{"compound": "MgTi6S2", "space_group": "P-62m", "method": "PET-OMat-S (machine-learned potential)", "bulk modulus [GPa]": 117}